Simulation summary

## hexagonal MoC (10$\bar{1}$1)/trigonal BaMg$_2$Sb$_2$ (10$\bar{1}$1) junction
r²SCAN+rVV10 results
remark: this method failed a lab check: work of separation
work of interfacial separation: 1.44 J/m^2

## orthorhombic Ba$_2$In$_2$O$_5$ (100)/cubic LiBr (100) junction
r²SCAN+rVV10 results
work of interfacial separation: 0.51 J/m^2
smallest cross-interface atomic separation: 1.78 Å
interfacial dipole energy: 0.31 eV

## hexagonal Ti$_2$InN (0001)/cubic LaB$_6$ (111) junction
r²SCAN+rVV10 results
work of interfacial separation: 4.13 J/m^2
smallest cross-interface atomic separation: 2.39 Å
contact potential difference: 0.97 eV

## tetragonal MoB (001)/cubic GaP (110) junction
r²SCAN+rVV10 results
remark: this method failed a lab check: work of separation
work of interfacial separation: 1.86 J/m^2

## orthorhombic NiFe$_2$O$_4$ (101) [spinel (111)]/4H SiC (10$\bar{1}$0) junction
r²SCAN+rVV10 results
work of interfacial separation: 3.13 J/m^2
smallest cross-interface atomic separation: 1.66 Å
interfacial dipole energy: -1.12 eV

## Pt (001) on a B-type pentoxide-structured Ta$_2$O$_5$ (100) substrate
r²SCAN+rVV10 results
remark: this method failed a lab check: a work of adhesion's change between two substrates
work of separation (WoS): 1.18 J/m^2
W$_{ad}$ (capped at 2γ_metal): 1.18 J/m^2
wetting angle: 122 deg

## Rh(001) on Pt-ended PtCoO2(0001) (delafossite structure)
r²SCAN+rVV10 results
work of separation (WoS): 5.58 J/m^2
W$_{ad}$ (capped at 2γ_metal): 5.58 J/m^2
wetting angle: 35 deg
separation between the metal and substrate slabs: 2.18 Å

## trigonal CaZn$_2$P$_2$ (0001)/hexagonal MoTe$_2$ (0001) junction
r²SCAN+rVV10 results
work of interfacial separation: 0.37 J/m^2
smallest cross-interface atomic separation: 3.25 Å
interfacial dipole energy: 0.36 eV

## cubic Li$_2$Se (110)/cubic Gd$_2$O$_3$ (110) junction
r²SCAN+rVV10 results
work of interfacial separation: 1.01 J/m^2
smallest cross-interface atomic separation: 1.81 Å
interfacial dipole energy: 1.12 eV

## Pnnm OsAs2(010) on R-3 In6WO12(11-20)
r²SCAN+rVV10 results
work of interfacial separation: 1.04 J/m^2
smallest cross-interface atomic separation: 2.35 Å
interfacial dipole energy: 0.31 eV

## cubic PtAl (100)/tetragonal NbRu (110) junction
r²SCAN+rVV10 results
work of interfacial separation: 3.70 J/m^2
smallest cross-interface atomic separation: 2.47 Å
contact potential difference: 0.03 eV

## cubic Mo$_3$Si (111)/orthorhombic W$_2$C (101) junction
r²SCAN+rVV10 results
work of interfacial separation: 5.45 J/m^2
smallest cross-interface atomic separation: 2.10 Å
contact potential difference: -0.28 eV

## Tl (0001) on a MnP-structured NiGe (011) substrate
r²SCAN+rVV10 results
work of separation (WoS): 1.30 J/m^2
W$_{ad}$ (capped at 2γ_metal): 0.94 J/m^2
wetting angle: 0 deg
separation between the metal and substrate slabs: 1.99 Å

## Co (0001) on a ruthenium diboride-structured RuB$_2$ (110) substrate
r²SCAN+rVV10 results
remark: this method failed its lab check
work of separation (WoS): 4.23 J/m^2
W$_{ad}$ (capped at 2γ_metal): 4.23 J/m^2
wetting angle: 49 deg

## orthorhombic TaVO$_5$ (010)/tetragonal ZrSiO$_4$ (100) junction
r²SCAN+rVV10 results
work of interfacial separation: 1.34 J/m^2
smallest cross-interface atomic separation: 1.97 Å
interfacial dipole energy: 0.02 eV

## orthorhombic ScAlN$_2$ (110) [wurtzite (10-10)]/orthorhombic Sr$_3$SiO (100) junction
r²SCAN+rVV10 results
work of interfacial separation: 1.39 J/m^2
smallest cross-interface atomic separation: 2.56 Å
interfacial dipole energy: 0.19 eV